DFT results

* Nb6Pt7 (R-3m): OFR2 N(E) within ~0.4 eV of EF 0.855 states/eV per atom
* NiAs-type scandium monotelluride (P6₃/mmc): MS2 (remark: doubtful) mean Fermi velocity ⟨vF⟩ 3.311 10⁵ m/s
* Co4ZnGaN2 (P-6m2): PET-OMat-S (machine-learned potential) bulk modulus B 186 GPa
* Zr4SnS10 (C2/m), on the lattice of Zr4SnSe10: LDA calculated lowest direct bandgap 0.890 eV